4Hb-TaS2 (P63/mmc, hexagonal), Cd_{Ta} (site 2 of 2), 1 in 12 by rVV10 -> electronic density of states near the Fermi level (within about 0.4 eV) 0.491 states/eV per atom
Ba5Sr4Ca4 (P-1), neutral Ba interstitial, 26-atom cell by GGA-PBEsol (remark: doubtful: the cells may differ in a second way, such as a distortion that only some of them made, so their differences needn't come from the stated change) -> electronic density of states near the Fermi level (within about 0.4 eV) 1.378 states/eV per atom
TaZrHfTiSe8 (P2/m, monoclinic) by HSE06+D3(BJ) -> electronic density of states near the Fermi level (within about 0.4 eV) 0.250 states/eV per atom, TiHf2TaSe8–TiZr2TaSe8 mixing energy (P2/m endmembers as reference) 0.254 meV per atom
RuMo3 (Pm-3n, cubic), Mo_{Ru}[0], 32-atom cell by HSEsol -> electronic density of states near the Fermi level (within about 0.4 eV) 0.808 states/eV per atom
Al3Mo5 (C2/c, monoclinic) by GGA-PBEsol -> electronic density of states near the Fermi level (within about 0.4 eV) 0.601 states/eV per atom
RuYPO (P4/nmm, tetragonal), Ru_{Y}[0], 32-atom cell by r²SCAN (remark: doubtful: the average over energy may be far from the value at the Fermi level itself, and can even change the other way) -> electronic density of states near the Fermi level (within about 0.4 eV) 0.314 states/eV per atom
SnPd6Te2 (P-62m, hexagonal) by HSE -> electronic density of states near the Fermi level (within about 0.4 eV) 0.366 states/eV per atom
Al4Cu2Co (R-3m, rhombohedral), V_{Cu}[0], 28-atom cell by GGA-PBEsol -> electronic density of states near the Fermi level (within about 0.4 eV) 0.493 states/eV per atom, electron spin polarization in an energy window around EF -13.21 %, total magnetization of the cell 2.216 μB, maximum local spin moment 0.631 μB